Computed values

When Ac4Se2TeSH4 (space group No. 12) is calculated with CAM-B3LYP (remark: doubtful: it includes the strain energy of another functional's geometry), the alloy formation enthalpy from the P-3m1 parent compounds Ac2SeTeH2 and Ac2SeSH2 is -4.701 meV atom⁻¹.